r2SCAN on HSE06 geometries gives a Mo-for-Ga substitution in GaN (charge +2, spin 1/2, about Cs symmetry, nucleus: Mo with 4 N at 1.90 to 1.93 Å, part of the defect and with the most spin) (remark: transition-metal guests' couplings missed their lab check; the orbital term is left out, and may be large) an isotropic ⁹⁵Mo hyperfine coupling a of 62.9 MHz and an anisotropic ⁹⁵Mo hyperfine constant b (A∥ = a + 2b) of 26.6 MHz.